First-principles data

r2SCAN meta-GGA run on monoclinic GaInO4Zn (P2/m), Al_Zn-V_Zn complex, ordered cation arrangement, net magnetization 1 μB (q = 0), 0 μB (q = -1) (remark: one charge is never the lowest (negative U)) finished: generalised configuration coordinate offset ΔQ between the 0 and -1 charge states = 1.12 amu^½ Å, maximum atomic displacement between charge states 0 and -1 = 0.05 Å
rev-vdW-DF2 run on otherwise H-passivated (110) surface of Si, band of the symmetric Ge-H stretch of GeH3 bonded to Ge (one mode per cell) at the reacting site after the step Ge2H6(g) → Ge2H5* + H* (at two bonded surface atoms (bare Si and bare Si)), cell covering 1.3 square nanometres (remark: not checked against measurements; the product may have lower forms) finished: absolute IR intensity A per cell (E-field perpendicular to the surface) = 32 km/mol
optB88-vdW//rev-vdW-DF2 run on reaction RhCp(CO)2* + O* → Rh(CO)2* + cyclo[CH(O)CHCHCHCH]* on Rh(211) precovered with 7.9 O per nm², 1.78 nm² of surface per periodic cell (remark: the same calculation in rev-vdW-DF2 missed its lab check on clean surfaces' barriers; the layer rearranges into a higher form than its reference, and a lower one may exist; an adsorbate's ring lies on the surface, and has nearly left its metal) finished: reaction barrier referenced to the separately adsorbed reactants = 1.31 eV
r2SCAN meta-GGA run on amorphous gallium-zinc oxide (1:2 Ga:Zn), O atom (bonded to 1 Ga and 2 Zn; 3.04 Å from the defect) at an O vacancy (charge 0; the missing O was bonded to 1 Ga and 2 Zn; nearest metals Zn at 1.6 Å, Zn at 1.6 Å, Ga at 1.6 Å, Zn at 3.3 Å and Zn at 3.4 Å) (remark: such values missed their lab check; a learned potential made the glass; the sign means little, as η is near 1) finished: C_Q (e²qQ/h) of ¹⁷O = 5.12 MHz, electric field gradient asymmetry parameter = 0.90
transition-state theory on RPBE//r²SCAN+rVV10 run on hydroxylated α-Al2O3(0001), with 15.3 bridging OH per nm², reaction O-AlBr2* + H2O → O-AlBr(OH)* + HBr (co-reactant's ligand exchange; following O-H* + AlBr3 → O-AlBr2* + HBr; the grafted Al is bonded to one O and two OH of the surface), 1.37 nm² cell (remark: r2SCAN+rVV10 missed its lab check on barriers; a lower path may exist; the products lie above the transition state; the saddle may be that of another motion) finished: log10 of the reaction rate per free site in s⁻¹ from the gas at 1 Torr and 100 °C = 1.6, log10 of the reaction rate per free site in s⁻¹ from the gas at 1 Torr and 200 °C = 1.9, log10 of the reaction rate per free site in s⁻¹ from the gas at 1 Torr and 300 °C = 2.1, log10 of the reaction rate per free site in s⁻¹ from the gas at 1 Torr and 400 °C = 2.3, log k (base 10, s⁻¹) referenced to the adsorbed state, T = 100 °C = 9.8, log k (base 10, s⁻¹) referenced to the adsorbed state, T = 200 °C = 10.6
PBE0-D3(BJ)//ωB97X-D3(BJ) run on gas-phase dissociative ionization e⁻ + TiH(iPr)3 → Ti(iPr)3⁺ (rearranged) + H + 2 e⁻ (remark: not checked against measurements) finished: thermochemical threshold E_th(0 K) = 7.87 eV
r2SCAN meta-GGA run on interstitial C atom in the vicinity of the a-Al2O3/a-InGaZn4O7 interface, in a-InGaZn4O7, 1.8 Å from interface 1, nearest neighbours 3 O (q = +4) and 1 O + 2 Zn (q = 0) (remark: one site in one model; shallow levels aren't counted; its depth differs with its charge) finished: lowest-formation-energy charge state across the whole amorphous InGaZn4O7 band gap = 4 e
DFT (PBEsol) run on cubic W (Im-3m), Mn solute atom at the (110) surface, unreconstructed vicinal (5 4 -1) surface, steps along [1-11], terrace width 11.6 Å, one Mn per 8.2 Å of step length, Mn adatom attached to the step finished: Mn magnetic moment = 3.4 μB
r2SCAN meta-GGA run on Cr at the fcc Cu Σ5 (310)[001] symmetric tilt GB, areal solute density 1/0.81 nm⁻² (remark: only its sign was checked against measurements) finished: Rice-Wang change in cleavage work per impurity atom (negative when embrittling), impurity left in place on cleavage = 0.51 eV, segregation-induced change in ideal work of fracture per unit area, solute staying at its as-cleaved site = 0.10 J m-2
DD-PBE0 + transition-state theory with r²SCAN prefactors run on interstitial H in amorphous In-Al-Zn oxide (In:Al:Zn = 3:1:2), 154-atom sample no. 1 (remark: a learned potential made the glass; the activation energy is too high, to judge by measurements on In-Ga-Zn oxides) finished: common logarithm of the defect's diffusion coefficient in cm² s⁻¹, charge state +1, 100 °C = -18.5, common logarithm of the defect's diffusion coefficient in cm² s⁻¹, charge state +1, 200 °C = -14.9, common logarithm of the defect's diffusion coefficient in cm² s⁻¹, charge state +1, 300 °C = -12.5, common logarithm of the defect's diffusion coefficient in cm² s⁻¹, charge state +1, 400 °C = -10.8
r²SCAN ΔSCF on r²SCAN+rVV10 geometries run on bare Ru(0001), F atom (bonded to 3 Ru of the surface; one of 3 alike) of reacted ClF3 (split into Cl (on Ru) and 3 × F (on Ru)), coverage 0.99 per nm² (remark: not checked against measurements; other products may be lower) finished: ΔE_B(F 1s) + Φ(adsorbate-free surface), relative to the average over 3 F bonded to Cl in gaseous ClF3 = -4.94 eV, initial-state part of the F 1s shift (relative to F bonded to Cl in gaseous ClF3, a mean over 3 such atoms, after adding the adsorbate-free surface's work function) = -1.44 eV, final-state (screening) part of the F 1s shift (relative to F bonded to Cl in gaseous ClF3, a mean over 3 such atoms, after adding the adsorbate-free surface's work function) = -3.50 eV
r²SCAN+rVV10 run on freestanding Ga2O3 membrane with (010) faces and 10 cation layers, taken from the β polymorph (C2/m), H2O adsorbed on both surfaces at 2 per 69 Å² each, indexed to lattice parameters 12.2, 3.0 and 5.8 Å (remark: not checked against measurements; sensitive to the arrangement of H) finished: mean cation–anion bond length in cation layer 1 (numbered from the higher-vacuum-level side) = 1.864 Å, mean cation–anion bond length in cation layer 2 (numbered from the higher-vacuum-level side) = 1.892 Å, mean cation–anion bond length in cation layer 3 (numbered from the higher-vacuum-level side) = 1.930 Å, mean cation–anion bond length in cation layer 4 (numbered from the higher-vacuum-level side) = 1.928 Å, mean cation–anion bond length in cation layer 5 (numbered from the higher-vacuum-level side) = 1.930 Å, mean cation–anion bond length in cation layer 6 (numbered from the higher-vacuum-level side) = 1.928 Å
HISS run on Ge dangling bond backed by two O and one Ge near the GeO2/Ge(001) interface (model 2), 1.1 Å into the amorphous GeO2 from interface 1, total charge 0, reaction: Ge-H + HF → Ge-F + H2 (remark: one path at one site in one model; not checked against measurements) finished: activation energy of the forward reaction = 1.82 eV, reverse energy barrier = 1.41 eV, reaction energy = 0.41 eV
r²SCAN on r²SCAN+rVV10 geometries run on bare Co(0001) slab, O atom (bonded to H and O) of intact adsorbed H2O2, adsorbed at an areal density of 1.19/nm² (remark: at best metastable, as a reacted form is lower) finished: ground-state q_Bader(O) = -0.58 e, Bader atomic charge q(O) in the core-hole final state, hole charge counted = -0.56 e, ground-state μ_spin(O) = -0.02 μB, spin moment on the oxygen atom in the core-hole final state = -0.23 μB, core-hole-induced increase in the adsorbate's Bader electron count (overestimates CT) = 0.88
LAK on r²SCAN geometries run on amorphous Ga-Zn oxide (Ga:Zn = 1:5), O atom (bonded to 2 Ga and 1 Zn; 3.07 Å from the defect) at an O vacancy with one H 2.3 Å away (charge -1; as H on metal; the missing O was bonded to 2 Ga and 1 Zn; the metals nearest to the vacant site are Ga at 1.6 Å, Ga at 1.8 Å, Zn at 2.5 Å, Zn at 2.9 Å and Zn at 3.3 Å) (remark: such values missed their lab check; a learned potential made the glass; metals trap two of the electrons, and in HSE06 such forms are almost never as stable as charge +1) finished: C_Q (e²qQ/h) of ¹⁷O = 4.16 MHz
binary-encounter-Bethe (BEB) theory on G0W0 levels//ωB97X-D3(BJ) run on gaseous RhCp(PF3), name: (cyclopentadienyl)(trifluorophosphine)rhodium (remark: not checked against measurements; a ground state's spin is unsure) finished: total ionization cross section at an incident electron energy of 8 eV = 0.226 Å², total ionization cross section at an incident electron energy of 10 eV = 1.14 Å², total ionization cross section at an incident electron energy of 12 eV = 2.56 Å², total ionization cross section at an incident electron energy of 15 eV = 4.92 Å², total ionization cross section at an incident electron energy of 20 eV = 9.57 Å², total ionization cross section at an incident electron energy of 30 eV = 16.9 Å²
PBEsol (partly with r²SCAN force constants) + T-matrix and Boltzmann transport run on β-N4Si3, Cd_Si, q = -2, w/o free-carrier scattering, directional avg. (remark: the same calculation in r2SCAN missed its lab check on dopants that give free carriers; the defect's scattering is probably a little low; this method makes the pure crystal's conductivity far too high; a defect's relative effect may be much too large) finished: threshold defect concentration (10% decrease in lattice thermal conductivity κ_lat, 300 K) = 1.8e+18 cm^-3, threshold defect concentration (50% decrease in lattice thermal conductivity κ_lat, 300 K) = 2.7e+19 cm^-3
rev-vdW-DF2 run on CH3CH2OH* → CH2CH2OH* + H* on Mo(110) already carrying 2.9 × 10¹⁴ (CH3)3CN/cm², 1.75 nm² of surface per periodic cell (remark: this method missed its lab check on clean surfaces' barriers; the clean surface's cell may differ in width) finished: E_TS(covered) − E_TS(clean), both relative to the gas phase = 0.68 eV
r²SCAN+rVV10 run on unpassivated InAs(110) surface, etch step *InBr + Br2(g) → *InBr-Br + Br (on 1 As), where Br is shared with In (Br2 splitting its Br-Br bond; once the site has reacted with 1 Br2), simulation cell with a 1.57 nm² cross-section parallel to the surface (remark: not checked against measurements; other bonds change too; the product isn't quite the equation's) finished: reaction energy relative to the separated reactants = -2.35 eV
r2SCAN meta-GGA run on non-crystalline In–Ga–Zn oxide with [In]:[Ga]:[Zn] = 3:2:1, In atom (bonded to 5 O; 3.70 Å from the defect) at an O vacancy (charge 0; the missing O was bonded to 1 In, 1 Ga and 1 Zn; nearest metals Zn at 1.6 Å, Ga at 1.6 Å, In at 2.2 Å, Ga at 3.2 Å and Ga at 3.7 Å) (remark: such values missed their lab check, which had only other elements; a learned potential made the glass) finished: ¹¹⁵In quadrupole coupling C_Q (eQV_zz/h) = -115 MHz, electric field gradient asymmetry parameter = 0.47
r²SCAN on r²SCAN+rVV10 geometries run on bare In0.5Ga0.5As(110), surface Ga atom (bonded to 3 As, and to C of the adsorbate; 0.7 Å below the adsorbate-free surface's top heavy atom) beside intact adsorbed CO, coverage 0.69 per nm² (remark: the alloy is an ordered stand-in) finished: ground-state q_Bader(Ga) = 0.75 e, Bader atomic charge q(Ga) in the core-hole final state, hole charge counted = 0.69 e
r2SCAN meta-GGA run on amorphous In-Ga-Zn oxide (In:Ga:Zn = 2:1:3), O atom (bonded to 3 In and 1 Zn; 3.15 Å from the defect) at an O vacancy holding one H (charge +1; as H on metal; the missing O was bonded to 2 In, 1 Ga and 1 Zn; nearest metals Ga at 1.7 Å, In at 2.2 Å, In at 2.5 Å, Zn at 2.5 Å and Ga at 3.2 Å) (remark: such values missed their lab check; a learned potential made the glass) finished: C_Q (e²qQ/h) of ¹⁷O = 2.47 MHz, electric field gradient asymmetry parameter = 0.75
r2SCAN meta-GGA run on bixbyite In2O3 (Ia-3), N_O-Zr_In complex, charge 0, C1 symmetry, local vibrational mode: the only one finished: kinetic energy distribution (KED) fraction for the N atom in the defect = 0.72, angle of the mode eigenvector to a ⟨110⟩ axis at the defect's nitrogen atom = 8 °
HSE06 hybrid DFT run on Al vacancy near the Si3N4/polar-Al0.25Ga0.75N interfaces, 5.8 Å from interface 1 toward the Al0.25Ga0.75N bulk, metal-polar (0001) Al0.25Ga0.75N/Si3N4 boundary, bonds to 4 N (remark: one site in one model; the defect moves or rebonds away from this site) finished: net spin magnetic moment in charge state +4 = 1 μB, minimum N–N distance across the vacancy (q = +4) = 1.26 Å, Hirshfeld spin on the main spin-bearing atom, N, q = +4 = 0.73 μB
HISS run on F on O's site in amorphous In-Ga-Zn oxide (In:Ga:Zn = 2:3:1), at an O site originally bonded to Ga at 1.86 Å, Ga at 2.06 Å, In at 2.20 Å, In at 2.23 Å (remark: a learned potential made the glass; not checked against measurements; one site in one model; one of its charges may have a lower form; includes a lasting rearrangement of the glass) finished: E_c − ε(-/+) = 0.02 eV
r²SCAN with a full core hole run on amorphous indium-zinc oxide (5:1 In:Zn), hydroxyl's O at interstitial H (charge +1) (remark: such values missed their lab check; a learned potential made the glass; some sites include a lasting rearrangement of the glass) finished: O K-edge onset shift relative to the same atom without the defect, averaged over 28 sites = 1.97 eV, O K-edge absorption onset shift relative to the same atom without the defect, minimum over 28 sites = 1.34 eV, defect-induced shift of the O K-edge XAS onset for the same atom (highest of 28 sites) = 2.37 eV, standard deviation (1σ) of the O K-edge absorption onset shift over 28 sites = 0.25 eV, shift in the O K-edge absorption threshold from that of the same atom with no defect, average of the 6 sites with bonds to 2 indium and 1 zinc atoms = 1.90 eV, O K-edge XANES onset-energy shift relative to the defect-free host at the same atom, averaged over the 17 sites coordinated by 3 In = 1.96 eV
CCSD(T)//ωB97X-D3(BJ) run on the gas-phase dissociative ionization e⁻ + NiCpF → NiCp⁺ + F + 2 e⁻ (remark: not checked against measurements) finished: thermochemical threshold E_th(0 K) = 12.17 eV
PBEsol on rescaled r²SCAN geometries run on Ti2AlN (P63/mmc), O trapped at a vacancy of Al (remark: not checked against measurements) finished: log10 of the vacancy concentration per host atom required to trap 50% of the O at 100 °C = -10.0, log10 of the vacancy concentration per host atom required to trap 50% of the O at 400 °C = -5.9, log10 of the vacancy concentration per host atom required to trap 50% of the O at 800 °C = -4.1
ωB97X-D3(BJ) run on gas-phase addition WO2Cl2 + SiH3N(CH3)2 → WO(N(CH3)2)(SiH3O)Cl2 finished: first reactant's Hirshfeld charge on tungsten = 0.78 e, d(Si–N) of the reacting bond in the second reactant = 1.72 Å, MBO of the reacting Si–N bond in reactant 2 = 1.11, q(Si) (Hirshfeld, second reactant) = 0.34 e
HSE06 on r²SCAN geometries run on c-ZnS:Ga (F-43m) with Ga_Zn on 6.25% of Zn sites, 1.6×10²¹ cm⁻³, non-SOC calculation, ordered array of neutral impurities, host at its undoped r2SCAN lattice constants (remark: not checked against measurements) finished: calculated band gap of the pristine host = 3.355 eV, calculated eigenvalue gap between occupied and empty bands of the doped system on the k-mesh used = 0.246 eV
RPBE run on individual Sn atom on an uncovered ZrN(100) substrate, no reaction with the surface (remark: the same calculation in r2SCAN+rVV10 missed its lab check) finished: binding energy relative to the free atom (positive = bound) = 2.84 eV
RPBE//rev-vdW-DF2 run on reaction SiHCl3* → SiHCl2* + Cl* on Ni/Si-terminated NiSi(111) precovered with 1.9 (Cp) per nm², 1.54 nm² of surface per periodic cell (remark: not checked against measurements) finished: ΔE_rxn (species adsorbed separately) = -1.25 eV